DFT results

crystal  space group  theory  Cs root mean square displacement (1D RMSD) at 0 K [Å]  Li root mean square displacement (1D RMSD) at 0 K [Å]  Hg root mean square displacement (1D RMSD) at 0 K [Å]  S root mean square displacement (1D RMSD) at 0 K [Å]
CsLiHgS2  Cmme  r2SCAN+rVV10  0.051  0.093  0.041  0.061